Calculated properties

[r2SCAN ΔSCF on r2SCAN+rVV10 geometries] pristine tungsten (110) substrate, surface W atom (bonded to 10 W, and to Si and I of the adsorbate; 0.1 Å above the adsorbate-free surface's top heavy atom; one of 2 alike) beside intact adsorbed SiH2I2, at a coverage of 0.88/nm² (remark: its lab check passed, but had no case like this; at best metastable, as a reacted form is lower): binding energy of the W 4f7/2 photoemission line (zero at the Fermi level, calibrated using one measured line) = 31.25 eV, W 4f7/2 chemical shift referenced to the substrate's own W 4f7/2 line = -0.15 eV, initial-state W 4f7/2 chemical shift referenced to the substrate signal = 0.03 eV, W 4f7/2 XPS shift due to final-state effects, measured from the substrate's own peak = -0.18 eV
[HSE06 ΔSCF on r2SCAN+rVV10 geometries] bare GaN(101̄0) surface, W atom (bonded to 6 C, and to Ga of the surface) of intact adsorbed W(CO)6, at a coverage of 1.01/nm² (remark: its lab check passed, but had no case like this; its calibration, in a metal, may not carry over; at best metastable, as a reacted form is lower; less sure for a transition metal in a compound): EB(W 4f7/2) (adsorbate-free surface E_vac = 0, calibrated to one experimental line) = 37.02 eV
[RPBE ΔSCF on r2SCAN+rVV10 geometries] pristine tantalum (110) substrate, W atom (in F4W; bonded to 4 F, and to Ta of the surface) of reacted WF6 (split into F4W (on Ta) and 2 × F (on Ta)), at a coverage of 0.81/nm² (remark: its lab check passed, but had no case like this; its calibration, in a metal, may not carry over; other products may be lower; less sure for a transition metal in a compound): binding energy of the W 4f7/2 photoemission line (zero at the Fermi level, calibrated using one measured line) = 32.33 eV
[r2SCAN ΔSCF on r2SCAN+rVV10 geometries] surface-hydroxylated (0001) α-Al₂O₃ (areal density of bridging OH = 15.3 nm⁻²), W atom (in Cl4W; bonded to 4 Cl, and to O of the surface) of the adsorbed product of the step O-H* + WCl5 → O-WCl4* + HCl, at a coverage of 0.73/nm² (remark: its lab check passed, but had no case like this; its calibration, in a metal, may not carry over; the product may have lower forms; less sure, as electrons probably drifted into a level that the hole pulls down; about the mean of a spin-split line; less sure for a transition metal in a compound): EB(W 4f7/2) (adsorbate-free surface E_vac = 0, calibrated to one experimental line) = 39.19 eV